First-principles data

Calculations on AlH3(N(CH3)3) adsorbed on Al-terminated Al3Ta(110) precovered with 17.9 Ta per nm² (lateral cell area: 1.4 nm²) with rev-vdW-DF2 (remark: a bond is so stretched that an adsorbate may be little more than its pieces; an adsorbed state may be short-lived; it may split as it lands) yield a net adsorbate charge (Bader partitioning of the electron density) of -0.59 e, a work function change upon adsorption, ΔΦ of -0.94 eV and a highest harmonic vibrational frequency of the adsorbate of 3051 1/cm. Calculations on the gas-phase product complex W((CH3)3CNH)Cl5·HCl from the protonolysis WCl6 + (CH3)3CNH2 (2S+1 = 1) with ωB97X-D3(BJ) yield a hydrogen–chlorine distance for the bond that the reaction forms of 1.77 Å and a Mayer bond order of the H–Cl bond formed in the reaction of 0.49. Calculations on the band of the antisymmetric deformation of CH3 bonded to N (12 modes per cell) at the reacting site after the step O-H* + Hf(NMe2)4 → O-Hf(NMe2)3* + HNMe2 on AlN(10-10) slab with a single H adsorbed on every top-layer N and a single OH on every top-layer Al (A_cell = 0.9 nm²) with r2SCAN+rVV10 (remark: noisy force constants; the product may have lower forms) yield an intensity-weighted average harmonic wavenumber of 1481 1/cm and a harmonic freq. (deuterated, H → D) of 1068 1/cm. With DFT-PBEsol, we obtain for RuSi in Pm-3m (under [210] uniaxial tensile stress) (remark: past the first instability in r2SCAN) a true stress at 7.5% elongation of 20.4 GPa, a true stress at 10% elongation of 24.9 GPa, a true stress at 12.5% elongation of 27.5 GPa, a true stress at 15% elongation of 29.0 GPa, a true stress at 17.5% elongation of 29.4 GPa and a true stress at 18.1% elongation of 29.3 GPa.